DFT results

ordered Hf₀.₂₅Zr₀.₂₅Ti₀.₅Te₂ (P2/m), -1.5% uniaxial strain along [100]
functional: r²SCAN+D3(BJ)
atomic volume: 28.5 Å3/atom